DFT results

At the rev-vdW-DF2 level, the band of the rock of CH3 bonded to Si (mixed with the antisymmetric Si-C stretch of CH3 bonded to Si; the 2nd highest in wavenumber of 3 such; 2 modes per cell) at the reacting site after the step Si-H* + SiMe3(NMe2) → Si-SiMe3* + HNMe2 on Si(111) with a full monolayer of H in on-top sites (slab model with a cell area of 1.2 nm²) (remark: not checked against measurements; the product may have lower forms) shows an infrared intensity (per cell, field normal to the surface) of 0.0 km/mol.